Crystal & System & Functional & Remark & E_bind vs. free atom (> 0 if bound) [eV] \\
\hline
isolated Rh adatom on clean m-WO3(001) & before reaction with the surface & r2SCAN+rVV10 & this method missed its lab check & 3.49 \\
single Au adatom on β-Si3N4(10-10) with 4.5 NH2 and 4.5 NH per nm² & before reaction with the surface & r2SCAN+rVV10 & this method missed its lab check; may include a change of the surface itself & 1.38 \\
a single Sb adatom on monolayer 1T-HfS2 & unreacted with the surface & HSE06+D3(BJ)//r2SCAN+rVV10 & the same calculation in r2SCAN+rVV10 missed its lab check & 0.74 \\
single Pt adatom on bare C54-TiSi2(001) & including reactive configurations with the surface & r2SCAN+rVV10 & this method missed its lab check; it reacts with the surface, and a lower structure may well be missing; the thin slab distorts; the surface is metastable, as it has a lower form & 6.87 \\
Ta adatom on clean wz-ZnO(10-10), single-adatom limit & including reactive configurations with the surface & HSE06+D3(BJ)//r2SCAN+rVV10 & the same calculation in r2SCAN+rVV10 missed its lab check; may include a change of the surface itself; it reacts with the surface, and a lower structure may well be missing; the program warned about an electronic state & 8.16 \\
single Pt adatom on hydroxylated monoclinic HfO2(-111), with 2.3 terminal OH and 2.3 bridging OH per nm² & before reaction with the surface & HSE06+D3(BJ)//r2SCAN+rVV10 & the same calculation in r2SCAN+rVV10 missed its lab check & 3.52 \\
lone Nb ad-atom on Ti(0001) & before reaction with the surface & DFT (PBEsol) & the same calculation in r2SCAN+rVV10 missed its lab check; the program warned about an electronic state; the slab's magnetism may be an artefact & 6.11 \\
single Mg adatom on θ-TaN(0001) carrying a complete NH layer on the next N sites & before reaction with the surface & DFT (PBEsol) & the same calculation in r2SCAN+rVV10 missed its lab check; an idealized termination & 1.69 \\
Pd/ZrN(100) (single adatom, bare surface) & before reaction with the surface & DFT (PBEsol) & the same calculation in r2SCAN+rVV10 missed its lab check & 3.33 \\
Fe/TaC(100) (single adatom, bare surface) & before reaction with the surface & RPBE & the same calculation in r2SCAN+rVV10 missed its lab check & 2.61 \\
a single Pd adatom on Ir(111) & unreacted with the surface & RPBE & the same calculation in r2SCAN+rVV10 missed its lab check & 2.94 \\
Re/GaN(10-10) (single adatom, bare surface) & before reaction with the surface & rev-vdW-DF2 & the same calculation in r2SCAN+rVV10 missed its lab check; rests on an intact structure that is metastable against reacting with the surface & 3.68 \\
isolated Mg adatom on the clean p(2×2) buckled-dimer Ge(100) surface & before reaction with the surface & HSE06+D3(BJ)//r2SCAN+rVV10 & the same calculation in r2SCAN+rVV10 missed its lab check & 1.76 \\
isolated Pd adatom on a 1T-PtSe2 monolayer & before reaction with the surface & HSE06+D3(BJ)//r2SCAN+rVV10 & the same calculation in r2SCAN+rVV10 missed its lab check & 2.31 \\
single Ta adatom on monolayer MoTe2 & before reaction with the surface & r2SCAN+rVV10 & this method missed its lab check; rests on an intact structure that is metastable against reacting with the surface; the program warned about an electronic state & 2.44 \\
single Nb adatom on Ru(0001), with a quarter layer of O in hcp hollows (2×2) & including reactive configurations with the surface & DFT (PBEsol) & the same calculation in r2SCAN+rVV10 missed its lab check; it reacts with the surface, and a lower structure may well be missing; the program warned about an electronic state & 7.88 \\
a single Re adatom on α-cristobalite SiO2(101) with 4.9 F per nm² & unreacted with the surface & r2SCAN+rVV10 & this method missed its lab check; rests on an intact structure that is metastable against reacting with the surface & 0.18 \\
lone Sb ad-atom on Ag(111) & before reaction with the surface & r2SCAN+rVV10 & this method missed its lab check & 2.69 \\